{"formula": "beta-Si3N4", "case": "silicon–nitrogen divacancy, charge -1, on the N site with 3 Si at 1.73 Å and the N site with 3 Si at 1.73 to 1.74 Å, atom: N with 1 N at 1.52 Å and 2 Si at 1.72 to 1.76 Å, part of the defect", "xc": "DFT-r2SCAN", "remark": "the vacancy's electrons may be shared out unevenly", "QTAIM atomic charge of N in the ground state [e]": -1.50}